Sb2S3 (antimony(III) sulfide), nanosheet by PBE+SOC → EA 5.29 eV
WMoSe3Te, sheet, +1.5% uniaxial strain along a shortest lattice vector by DFT-PBE (remark: doubtful) → EA 4.02 eV
PtSSe, nanosheet by DFT-PBE (remark: doubtful) → EA 4.78 eV
PtSe2, sheet by DFT-HSE06 → EA 4.28 eV
InI (indium(I) iodide), nanosheet, +1.6% biaxial strain in its plane by DFT-r2SCAN → EA 2.61 eV
ordered MoS0.5Se1.5, nanosheet by DFT-r2SCAN (remark: doubtful) → EA 3.99 eV
As2Se3, sheet by HSE06@PBE → EA 3.46 eV
CrFeBr6, nanosheet by rSCAN (remark: not the ground state) → EA 6.01 eV
NiClI, nanosheet, -1.2% biaxial strain in its plane by DFT-PBE (remark: doubtful) → EA 4.37 eV
BN (boron nitride), nanosheet, +1% biaxial strain in its plane by DFT-HSE06 → EA 1.01 eV
Sn2CO2, nanosheet, +1.5% biaxial strain in its plane by HSE06@PBE → EA 5.81 eV
ZrSSe, nanosheet, on the lattice of SnSSe by revPBE → EA 5.03 eV